RPBE//rev-vdW-DF2 gives the reaction Ru(C6H6)(chd)* → Ru(cyclo[CCHCHCHCHCH])(chd)* + H* on Ru(10-15) precovered with 11.8 H per nm² (1.69 nm² cell, chd: 1,3-cyclohexadiene) (remark: an adsorbate's ring lies on the surface, and has nearly left its metal; the reactant is unbound in this method, so this means little) a reaction barrier measured from the adsorbed reactant of 1.17 eV. r²SCAN+rVV10//rev-vdW-DF2 gives HCOOH(ads) → CHOH(ads) + O(ads) on Rh(111) at a PF3 precoverage of 3.0 nm⁻² (A = 1.01 nm²) (remark: the same calculation in rev-vdW-DF2 missed its lab check on clean surfaces' barriers; the barrier may be too high, as the path starts above the reactants' lowest state; the slab's lower magnetic state isn't used) a reaction barrier measured from the adsorbed reactant of 1.04 eV.